Calculated properties

| Compound | Case | Method | Remark | Result |
|---|---|---|---|---|
| V_O in a-In-Hf-Zn-O (In:Hf:Zn = 3:1:2) | site-averaged value | DD-PBE0 | a learned potential made the glass; leaves out levels buried in the valence band, so may be too shallow; some of its traps are shallow in r2SCAN, and may ionise in a larger cell | filled Kohn-Sham defect level relative to the conduction band minimum (charge 0) -2.04 eV |
| H_i in a-In-Mg-Zn-O (In:Mg:Zn = 3:1:2) | site-averaged value | HSE06 (relaxed in HSE06) | a learned potential made the glass; not checked against measurements; leaves out levels buried in the valence band, so may be too shallow; some of its traps are shallow in r2SCAN, and may ionise in a larger cell | filled Kohn-Sham defect level relative to the conduction band minimum (charge -1, as a hydroxyl beside two trapped electrons) -0.89 eV |
| interstitial H in amorphous Sn-Zn-O with an Sn/Zn atomic ratio of 1/2 | site-averaged value | hybrid DFT (HSE06) | a learned potential made the glass; not checked against measurements; leaves out levels buried in the valence band, so may be too shallow; some of its traps are shallow in r2SCAN, and may ionise in a larger cell | filled Kohn-Sham defect level relative to the conduction band minimum (charge -1, as a hydroxyl beside two trapped electrons) -0.96 eV |